r2SCAN meta-GGA predicts that Sb3Ni on amorphous ZrO2 (remark: a learned potential made the glass) has a work function of the parted electrode of 4.44 eV and a unrelaxed work of separation of 0.260 J/m².
r2SCAN+rVV10 gives TbHg (110) on a Lu₂Si₂O₇ (110) substrate (remark: this method failed a lab check: work of separation) a work of separation of 1.32 J/m².
r2SCAN+rVV10 with HSE06 band edges predicts that a Si (110)/La₂Hf₂O₇ (110) junction has a valence offset (film less substrate) of 3.26 eV and a conduction offset (film less substrate) of -1.53 eV. Measurements on the interface of Si with La2Hf2O7 find a valence band offset of 2.4 eV (in size, film, internal photoemission) and a conduction band offset of 2.1 eV (in size, film, internal photoemission).
HSE06+SOC predicts that Al₀.₈₁₂₅Ga₀.₁₈₇₅N/In₀.₂₅Al₀.₁₈₇₅Ga₀.₅₆₂₅N, pseudomorphic on GaN(0001) has an electron barrier from the first layer into the second of -1.48 eV, a calculated first layer's gap of 4.67 eV and a calculated second layer's gap of 2.68 eV.
a dielectric-dependent hybrid+SOC gives AgNbO3/BiAl0.25Sc0.75O3 on LaAl0.75Sc0.25O3(001) a hole barrier from the first layer into the second of 0.0271 eV, a calculated first layer's gap of 2.03 eV and a calculated second layer's gap of 3.45 eV.
r2SCAN+rVV10 with HSE06 band edges predicts that Ru (0001)/Al₂SiO₅ (101) (andalusite structure) has an electron barrier of 2.91 eV.
r2SCAN+rVV10 with HSE06 band edges predicts that R32 Ni3S2(10-11) on Cmcm Ta3N5(001) (remark: this method failed a lab check: a barrier's change between two metals on one substrate) has an electron barrier of 1.21 eV and a hole barrier of 1.02 eV.
a dielectric-dependent hybrid+SOC predicts that SrSnO₃/Sr₀.₅Pb₀.₅SnO₃, pseudomorphic on SrSnO₃(001) (remark: this method failed a lab check: barrier for electrons) has an electron barrier from the first layer into the second of 0.108 eV.
r2SCAN+rVV10 with HSE06 band edges predicts that R3c BiFeO3(11-20) on R3m BaTiO3(11-20) has a valence offset (film less substrate) of 0.687 eV and a conduction offset (film less substrate) of 0.401 eV.
r2SCAN meta-GGA predicts that LuBi₃O₆ (R-3, rhombohedral) has a calculated band gap of 2.75 eV.
r2SCAN+rVV10 with HSE06 band edges predicts that Pnma SrZrO3(010) on Fm-3m GeTe(100) has a valence offset (film less substrate) of -3.64 eV and a conduction offset (film less substrate) of 1.38 eV.
r2SCAN+rVV10 predicts that Cmcm ZrSi2(010) on Fm-3m CrN(100) (remark: this method failed a lab check: work of separation) has a work of separation of 2.43 J/m².
r2SCAN+rVV10 with HSE06 band edges predicts that a LaCuOS (001)/Sr₂Sn (001) junction has a valence offset (film less substrate) of -0.883 eV and a conduction offset (film less substrate) of 1.45 eV.
r2SCAN+rVV10 predicts that I-42m Cu2HgSiTe4(001) on Cmcm InBr(110), fit 2 has a work of separation of 0.437 J/m², a shortest distance across of 2.56 Å and an interface dipole of 0.248 eV.
r2SCAN+rVV10 with HSE06 band edges predicts that a GdGaO₃ (001)/CaMg₂Bi₂ (10-11) junction (remark: 4f levels left out) has a valence offset (film less substrate) of -4.50 eV and a conduction offset (film less substrate) of 0.751 eV.
r2SCAN+rVV10 with HSE06 band edges gives 1L-WSSe (S side down) supported on Mo (100) (remark: this method failed a lab check: a barrier's change between two contacts, against spectra) an electron barrier of 0.535 eV and a hole barrier of 1.39 eV.
r2SCAN+rVV10 gives R-3m RbLaSe2(10-14) on F-43m GaAs(110) a work of separation of 0.354 J/m², a shortest distance across of 2.52 Å and an interface dipole of -1.14 eV.
r2SCAN meta-GGA predicts that forsterite (dimagnesium silicate) (Pnma, orthorhombic) has a shear modulus of 84 GPa and a Young's modulus of 208 GPa. In experiments on Mg2SiO4 (Pnma), the shear modulus is 82 GPa (α (olivine)) and the Young's modulus is 201 GPa (orthorhombic, polycrystal, 293 K, isotropic average from single-crystal data).
r2SCAN+rVV10 gives Fm-3m LaH2(111) on P63/mmc Er(0001) a work of separation of 1.62 J/m², a shortest distance across of 2.23 Å and a contact potential of -0.846 eV.
HSE06 hybrid DFT predicts that Ga₂GeO₅ (Pnnm, orthorhombic) has a calculated band gap of 4.48 eV.
r2SCAN+rVV10 gives R-3c GaF3(01-12) on I-42d CuInSe2(101) a work of separation of 0.536 J/m², a shortest distance across of 2.21 Å and an interface dipole of 1.89 eV.
r2SCAN+rVV10 predicts that SrO (100) on a KPrO₂ (10-14) substrate has a work of separation of 1.48 J/m², a shortest distance across of 2.46 Å and an interface dipole of 0.0176 eV.
r2SCAN+rVV10 predicts that Pt₅Se₄ (001) on an Y₂C (0001) substrate has a work of separation of 2.87 J/m², a shortest distance across of 2.71 Å and a contact potential of 1.40 eV.
r2SCAN meta-GGA predicts that Cs₂HfTe₃O₁₂ (R-3m, rhombohedral) has a volume of 15.3 Å³/atom.
r2SCAN+rVV10 with HSE06 band edges gives Fm-3m Li2S(110) on Cm ScAl3N4(010) [wurtzite (11-20)] a valence offset (film less substrate) of -0.101 eV and a conduction offset (film less substrate) of -0.816 eV.
r2SCAN+rVV10 predicts that Bi₂Sn₂O₇ (110) on a CuInS₂ (110) substrate has a work of separation of 0.604 J/m², a shortest distance across of 2.15 Å and an interface dipole of -1.33 eV.
r2SCAN+rVV10 with HSE06 band edges predicts that a cubic ZrO₂ (110)/AlF₃ (01-12) junction has a valence offset (film less substrate) of 7.70 eV and a conduction offset (film less substrate) of 1.95 eV.
r2SCAN+rVV10 predicts that C2/c LiTa3O8(110) on Pnma Ca2Si(011), fit 2 has a work of separation of 1.18 J/m², a shortest distance across of 2.18 Å and an interface dipole of 2.76 eV.
r2SCAN+rVV10 predicts that the ZrSe₃/HfNBr vdW heterojunction has a binding energy of 14.8 meV/Å², a spacing of 3.54 Å and an interface dipole of 0.0375 eV.
r2SCAN+rVV10 with HSE06 band edges predicts that CaO₂ (001) covered by RuAl (100) (remark: this method failed a lab check: a barrier's change between two metals on one substrate) has an electron barrier of 3.79 eV and a hole barrier of 1.32 eV.
a dielectric-dependent hybrid+SOC gives β-In₀.₅Ga₁.₅O₃/β-Al₀.₅In₀.₅GaO₃, pseudomorphic on β-Al₀.₅In₀.₅GaO₃(010) an electron barrier from the first layer into the second of 0.376 eV, a calculated first layer's gap of 4.44 eV and a calculated second layer's gap of 4.68 eV.
r2SCAN+rVV10 gives I-42d ZnGeAs2(100) on I-4 Cu2ZnSnS4(100) a work of separation of 1.76 J/m², a shortest distance across of 2.33 Å and an interface dipole of -0.197 eV.